Crystal & Symmetry & Case & Theory & Calculated band gap [eV] \\
\hline
trigonal Li$_2$BaSrBi$_2$ intermetallic & P$\bar{3}$m1 & (11$\bar{2}$0) face, 7.4 Å slab & HSE12s & 0.86 \\